r2SCAN predicts that Zn3Hg2S4Se (space group No. 160) has a hole mass (harmonic mean over directions) of 0.320 m_e.
rev-vdW-DF2 predicts that a two-dimensional (2D) nanosheet of Mo4SSe7 (space group No. 8) (2 monolayers) has a hole mass (harmonic mean over directions) of 1.487 m_e.
PBE+D3(BJ) predicts that MgGeBr6 (space group No. 146) (remark: doubtful) has a hole mass (harmonic mean over directions) of 1.428 m_e.
PBEsol predicts that SnHf2GeO8 (space group No. 71) has a hole mass (harmonic mean over directions) of 1.648 m_e.